Simulation summary

PBE run on GaPb3 (Fm-3m) (remark: doubtful) finished: Fermi-surface average of vF = 9.445 10⁵ m/s